DFT results

The band of the O-H stretch of hydrogen-bonded OH bonded to Si (the higher in wavenumber of 2 such; one mode per cell) at the reacting site before the step O-H* + SiMe3(NMe2) → O-SiMe3* + HNMe2 on α-quartz SiO₂(0001) with 9.7 geminal silanols per nm² (1.4 nm² cell) was studied in PBEsol (remark: not checked against measurements; rough, from few k-points), where its infrared intensity per cell, sum of the two in-plane polarizations equals 980 km/mol.
a manganese adatom on gold (111) was studied in transition-state theory on RPBE with r²SCAN+rVV10's prefactor (remark: the same calculation in r2SCAN+rVV10 missed its lab check on barriers; the prefactor is assumed, and may be tenfold off), where its exchange rate per path with a surface atom at 25 °C equals 1.9e+07 s⁻¹, its exchange rate per path with a surface atom at 100 °C equals 2e+08 s⁻¹, its exchange rate per path with a surface atom at 250 °C equals 2.9e+09 s⁻¹ and its exchange rate per path with a surface atom at 400 °C equals 1.3e+10 s⁻¹.
Within r²SCAN+rVV10, Ta(NMe2)5 adsorbed on bare Cu2O(111) (coverage 0.81 per nm², intact) is found to have a shortest bond from adsorbate C to surface Cu of 2.36 Å, a shortest bond from adsorbate Ta to surface O of 2.17 Å, a shortest bond from adsorbate N to surface Cu of 1.94 Å, a shortest bond from adsorbate H to surface Cu of 1.81 Å, a maximum change in Ta–N bond length upon adsorption of 0.351 Å and a maximum change in C–H bond length upon adsorption of 0.048 Å.
Ti_Al in niobium trialuminide (No. 139) (the lowest of the inequivalent sites) was studied in r2SCAN, where its QTAIM atomic charge q(Ti) equals 0.96 e, its magnetic moment on the Ti atom equals 0.25 Bohr magnetons, its defect relaxation volume equals 3.0 Å3, its d_min(Ti-Nb) equals 2.77 Å and its d_min(Ti-Al) equals 2.87 Å.